Calculated properties

Formula, Space group, Case, Method, Remark, q_min (lowest stable charge state) [e]
hafnium zirconate (HfZrO4), Cmmm, "substitutional fluorine impurity at the oxygen site, at the 4g position coordinated by 1 Hf and 2 Zr atoms, mean bond length 2.10 Å", HSE, a lower state may be missing; a charge may not be stable; the carriers may be the host's own; a further charge may be stable; this method missed its lab check, -1
zeta-niobia, -, substitutional phosphorus impurity at the niobium site, r²SCAN with HSE06 band edges, a charge may not be stable, -2